| Formula | Space group | System | Theory | Remark | Surface energy [J/m2] |
|---|---|---|---|---|---|
| Al3IrPd2Y3 | P-62m | (10-10) facet, 6.0 Å thick | HSE06 | doubtful: it includes the strain energy of another functional's geometry | 1.30 |